First-principles data

When PdAs2 in Pa-3, #205 is calculated with PET-OMAD-S (machine-learned potential), the shear modulus (Hill average) is 55.04 GPa, the Young's modulus (Hill average) is 143.1 GPa, the elastic constant C11 is 214.9 GPa, the elastic constant C12 is 71.16 GPa, the elastic constant C44 is 45.99 GPa and the Poisson's ratio (Hill average) is 0.300.